{"formula": "YWN3", "sg": "Pmc21", "xc": "PBEsol", "a-axis lattice constant [angstrom]": 3.593, "unit-cell parameter b [angstrom]": 5.896, "c [angstrom]": 5.980, "density ρ [g/cm³]": 8.252, "average distance from each atom to its closest neighbor [angstrom]": 1.948}